First-principles data

formula; symmetry; theory; result
SrF; #70; r²SCAN; number of electrons outside the atoms per formula unit 0.27
Yb2MgIrO6; R-3; r²SCAN; "NN Ir–O separation 1.98 Å; NN Mg–O separation 2.06 Å; NN Yb–O separation 2.21 Å"
NH4Te2; I-42m; r²SCAN+rVV10; DOS at the Fermi level (SOC included) 0.13 per eV per atom
LaRhSb; P63/mmc; r²SCAN+rVV10; "plasma frequency 4.01 eV; Fermi velocity v_F (rms) 3.62 ×10⁵ m/s; resistivity–mean free path product (ρλ) 12.8 ×10⁻¹⁶ Ω m²; plasma frequency along the direction where it is lowest 3.29 eV; highest plasma frequency ω_p in any direction 4.32 eV; resistivity–mean free path product along the best axis 12.6 ×10⁻¹⁶ Ω m²"